Calculated properties

| compound | symmetry | system | functional | Tl solution enthalpy [eV] | enthalpy of solution of Tl at saturation [eV] | Tl impurity relaxation volume Ω_rel [Å³] | solute–vacancy binding energy of thallium [eV] |
|---|---|---|---|---|---|---|---|
| NbGa3 | I4/mmm | isolated Tl solute atom | r2SCAN | 1.51 | 1.51 | 9.1 | 0.27 |